DFT results

[HSE06 on r2SCAN geometries] amorphous indium gallium oxide with an atomic In:Ga ratio of 2:1, In atom (bonded to 6 O at 2.09 to 2.28 Å), sample 6, generated by quenching, no defect introduced (remark: such values missed their lab check, which had only other elements; a learned potential made the glass): quadrupole coupling constant C_Q of ¹¹⁵In = -99 MHz